According to HSE06, Sn_As in cubic gallium monoarsenide (charge 0, spin 1/2, about C1 symmetry, nucleus: As with 4 Ga at 2.44 to 2.46 Å, 4.06 Å from the atom with the most spin) (remark: probably depends on the cell's size; sensitive to the k-mesh) has a quadrupole coupling eQVzz/h of ⁷⁵As of 15.1 MHz, a field-gradient asymmetry η of 0.70, a net spin on the atom (in its Voronoi cell) of 0.047 electrons, a net s spin on the atom (in its PAW sphere) of 0.001 electrons, a net p spin on the atom (in its PAW sphere) of 0.027 electrons and a net d spin on the atom (in its PAW sphere) of 0.001 electrons.